SnGeSi (P3m1, #156), Ga replacing Ge (next to 3 Ge and 1 Sn), on 1 of 8 sublattice sites / DFT-PBEsol / near-Fermi-level density of states (DOS, window half-width ≈ 0.4 eV): 0.132 states/eV per atom
Zr₂CSn MAX phase (P6₃/mmc, #194), Sc replacing Zr, 25% Sc doping / DFT-r2SCAN / near-Fermi-level density of states (DOS, window half-width ≈ 0.4 eV): 0.350 states/eV per atom
Li₂IrIn (F4̄3m, #216), neutral Ir vacancy, 32-site supercell / DFT-PBEsol / near-Fermi-level density of states (DOS, window half-width ≈ 0.4 eV): 0.348 states/eV per atom
Mg₂AlIn (P2/m, #10) / DFT-PBE / near-Fermi-level density of states (DOS, window half-width ≈ 0.4 eV): 0.377 states/eV per atom
SnGe₃ (P6₃mc, #186), neutral Ge vacancy (next to 3 Ge and 1 Sn), 32-site supercell / DFT-PBE / near-Fermi-level density of states (DOS, window half-width ≈ 0.4 eV): 0.160 states/eV per atom
TaWS₄ (P6̄m2, #187), La replacing Ta, on 1 of 4 sublattice sites / rev-vdW-DF2 / near-Fermi-level density of states (DOS, window half-width ≈ 0.4 eV): 0.295 states/eV per atom
MnP-type IrSi (Pnma) / DFT-PBEsol / near-Fermi-level density of states (DOS, window half-width ≈ 0.4 eV): 0.374 states/eV per atom
Pd6Si2Ge (P3), neutral Si vacancy (site 1 of 2), 27-atom cell / DFT-r2SCAN / near-Fermi-level density of states (DOS, window half-width ≈ 0.4 eV): 0.321 states/eV per atom